compound; symmetry; case; observed; method; remark; result
NbVBr6; Fm-3m; at 1 GPa; -; TM; -; theoretical band gap 0.00 eV
nickel boride (Ni3B2); Immm, #71; -1% axial strain in the [001] direction; -; r²SCAN; -; "density of states within about 0.2 eV of the Fermi level 0.381 states/eV per atom; energy relative to the unstrained cell 0.625 meV/atom; uniaxial stress, positive in tension -2.071 GPa"
Ta3Ni4; I4/mmm; +1% uniaxial strain along [100]; -; PBEsol+DMFT; -; "largest lasting moment of a d shell in the paramagnet 0.047 μB; largest instantaneous moment of a d shell 1.042 μB; mass enhancement of the quasiparticles 1.136"
sodium manganese chloride (Na2Mn3Cl8); R-3m, #166; parallel magnetic moments; -; AM05; -; theoretical band gap 1.72 eV
yttrium manganese copper phosphide (YMnCuP2); I-4m2, #119; -; -; MS1; not the ground state; net moment 0.40 μB/atom
C11H20N2O3; P1, #1; at a pressure of 4 GPa; -; HSE06+D3(BJ); doubtful; mean electron mass 7.08 m_e
YCuZnGa2; I4mm; -; -; GGA-PBEsol; -; volume 17.2 Å³/atom
MgSbSe2I; C2/m, #12; -; -; r²SCAN+D3(BJ); -; theoretical band gap 1.57 eV
trigonal LiNbO3; -; shear strain of +2.25% between the [0001] and [11-20] directions; -; GGA-PBEsol; -; "energy relative to the unstrained cell 0.994 meV/atom; shear stress 1.353 GPa"
titanium vanadium oxide (Ti3VO8); Immm, #71; -; -; HSE; -; largest spin moment on one atom 0.983 μB
Cu2ZnGeS4; Fmm2; -; Cu2ZnGeS4 (orthorhombic, Pmn21): density = 4.35 g/cm³; HSE; -; "lattice constant a 7.488 Å; lattice constant b 7.496 Å; lattice constant c 10.72 Å; density 4.342 g/cm³; mean distance to the nearest neighbour 2.270 Å"
ordered ScSb0.5As0.25P0.25; P-3m1, #164; -; -; r²SCAN; -; "elastic constant C33 145.3 GPa; elastic constant C44 71.39 GPa; Poisson's ratio (Hill average) 0.243; longitudinal speed of sound in a polycrystal 5.568 km/s; transverse speed of sound in a polycrystal 3.246 km/s; elastic Debye temperature 379.6 K"
Zn5SnS5Se; Pm, #6; -; -; MS0; doubtful: it includes the strain energy of another functional's geometry; energy of formation -0.64 eV/atom
Kr; Fm-3m, #225; -; Kr (solid, Fm-3m): band gap = 11.7 eV (from Wannier series limit, n=2 and 3 lines, optical exciton series); HSE12+SOC; -; theoretical band gap 8.80 eV
C52H46Se4; P-1, #2; -; -; rVV10; without LO-TO splitting; top optical phonon 3124 cm-1
calcium iron lead oxide (Ca3Fe2PbO9); P-3m1, #164; -; -; GGA-PBEsol; -; net moment 0.39 μB/atom